Simulation summary

compound, symmetry, functional, remark, B/G, longitudinal elastic wave velocity (vl) [km/s], transverse speed of sound [km/s], average sound velocity [km/s], Debye temperature TD [K], minimum lattice thermal conductivity [W/(m·K)]
BaCuB2O5, "C2, #5", r2SCAN, -, 2.37, 4.78, 2.48, 2.78, 350, 0.97
C4H14F2N2O10P2U2, "P-1, #2", r2SCAN+rVV10, -, 1.73, 3.32, 1.90, 2.11, 290, 0.85
Mg2NiRh, "P4/mmm, #123", r2SCAN, "metallic, and in good metals electrons carry most of the heat", 1.84, 5.67, 3.18, 3.54, 435, 1.1
ZrAu4, "Pnma, #62", r2SCAN, "metallic, and in good metals electrons carry most of the heat", 3.63, 3.64, 1.63, 1.84, 209, 0.56
Pd2Au3In2, "C2/m, #12", r2SCAN, "metallic, and in good metals electrons carry most of the heat", 4.60, 3.47, 1.42, 1.61, 184, 0.52
ScMg4Ag, "P4/mmm, #123", r2SCAN, "metallic, and in good metals electrons carry most of the heat", 1.81, 5.14, 2.90, 3.23, 347, 0.79
Sc5SbSe5, "C2/m, #12", r2SCAN, "metallic, and in good metals electrons carry most of the heat", 1.51, 5.17, 3.07, 3.40, 356, 0.78
Rb2AgTaS4, Fddd, r2SCAN+rVV10, -, 2.11, 2.80, 1.51, 1.69, 164, 0.34
ScZr2Ni4Ge2Si2, "Immm, #71", r2SCAN, "metallic, and in good metals electrons carry most of the heat", 1.57, 6.58, 3.86, 4.28, 522, 1.3
C6H8N10S2Zn, "P-1, #2", r2SCAN+rVV10, -, 3.93, 3.23, 1.41, 1.59, 210, 0.66
Sc5MgAg6, "Immm, #71", r2SCAN, "metallic, and in good metals electrons carry most of the heat", 2.59, 4.48, 2.26, 2.54, 280, 0.69
CaMgAg2Ga2, "P-3m1, #164", r2SCAN, "metallic, and in good metals electrons carry most of the heat", 1.95, 4.23, 2.33, 2.60, 283, 0.66
TeF4, "P212121, #19", r2SCAN+rVV10, -, 1.58, 2.80, 1.64, 1.81, 223, 0.58
Nb2CoIr9, "P4/mmm, #123", r2SCAN, "metallic, and in good metals electrons carry most of the heat", 1.69, 5.56, 3.20, 3.55, 434, 1.1
ScPd6Cu, P4/mmm, r2SCAN, "metallic, and in good metals electrons carry most of the heat", 3.18, 4.78, 2.25, 2.53, 306, 0.85
TlRe3S4Cl2, P-1, r2SCAN+rVV10, -, 1.65, 2.58, 1.49, 1.66, 175, 0.39
Li2PbO3, "C2/c, #15", r2SCAN, -, 1.99, 4.52, 2.48, 2.77, 372, 1.1
La2Ni3PtSi4, P-4m2, r2SCAN, "metallic, and in good metals electrons carry most of the heat", 2.14, 5.32, 2.85, 3.19, 372, 0.94
NiGa2SnO6, "R3, #146", r2SCAN+U, -, 2.32, 6.98, 3.65, 4.09, 558, 1.7
BaMoSbO6, "P312, #149", r2SCAN+U, -, 2.47, 5.12, 2.63, 2.94, 350, 0.92
Sr2CaPd9, "R-3m, #166", r2SCAN, "metallic, and in good metals electrons carry most of the heat", 2.85, 4.29, 2.10, 2.36, 263, 0.66
Ti3Ir2Ga, "P4/mmm, #123", r2SCAN, "metallic, and in good metals electrons carry most of the heat", 1.96, 5.15, 2.84, 3.16, 379, 0.97
ordered YSe0.75S0.25, "Cmmm, #65", r2SCAN, "metallic, and in good metals electrons carry most of the heat", 2.11, 4.98, 2.68, 2.99, 312, 0.71
Nb2Ru3Sn2, "R3m, #160", r2SCAN, -, 2.23, 5.75, 3.05, 3.40, 390, 0.98